First-principles data

PET-OMat-S (machine-learned potential) predicts that As1 In8 N4 P2 Sb1 (No. 8) has a volume of 22.1 Å³/atom.